Ga7Al3 [C2/m], (110) surface, 3.8 Å film | r²SCAN | surface energy 0.69 J/m²
Na3Bi [P-3c1], (10-11) surface, 10.3 Å film | HSE12s+SOC (remark: doubtful: it includes the strain energy of another functional's geometry) | surface energy 0.41 J/m²